DFT results

We ran rev-vdW-DF2 on the reaction cyclo[CH(SiH)CHCHCHCH]* → (Cp)* + SiH* on Si-terminated Mo5Si3(110) and found that its Si-C separation at the saddle point for the dissociating bond is 2.63 angstrom, its modulus of the imaginary harmonic frequency of the transition structure on a rigid slab is 225 cm^-1, its net Bader charge on the adsorbate in the activated complex is -1.29 e and its zero-point energy correction to the forward activation energy is -0.06 eV.